Computed values

Formula; System; Method; Remark; Result
reaction of PtCl2(CO)2 with SiH2Cl2 to form Pt(SiHCl2)Cl(CO)2 and HCl in the gas phase; -; CCSD(T)//ωB97X-D3(BJ); "not checked against measurements; a lower saddle may exist; its basis overbinds saddles with such heavy atoms, so the barrier is probably too low"; transition-state enthalpy at 298 K (relative to the separated reactants, singlet path, step 2 of 2) 92.6 kJ/mol
TiN(001)/Ir(111) (rock-salt/fcc) heterostructure; listed from the bottom up, matched at 11:16 surface cells, strained by up to 1.8%, each crystal's close-packed rows turned from the last one's by 4°; r2SCAN + Landauer transport; "this method missed its lab check on sharp joins of pure metals; an idealized interface; a lower structure may exist"; "specific resistance 3.20 fΩ m²; mean electron reflection probability (incident from the lower TiN) 77.2 %; mean electron reflection probability (incident from the upper Ir) 86.6 %; Landauer conductance per area 0.2560 ×10¹⁵ S/m²"